DFT results

Within r²SCAN+rVV10 with HSE06 band edges, Hf on Sb's site in stibnite Sb2S3 in Pnma (on the 4c site with 5 S neighbours at a mean 2.70 Å) (remark: such peaks were too low in GaN; this method missed its lab check on levels) is found to have an emission peak energy for radiative hole capture in charge state -1 of 0.69 eV.
A neutral S atom on As's site in clean GaAs(111)B-(2×2) surface (surface supercell of 1.66 nm²) was studied in HSE06-D3(BJ)//r²SCAN+rVV10 (remark: r2SCAN+rVV10 missed its lab check; includes a rearrangement of the surface), where its segregation energy from the fifth atomic layer to an adatom's place (negative if favourable) equals -0.20 eV and its surface segregation energy from the fifth atomic layer to an adatom-bearing site (negative if favourable) equals -0.75 eV.